TaTi2Ni3Al18 [C2, monoclinic] / DFT-HSE06 / calculated electronic band gap: 0.0 eV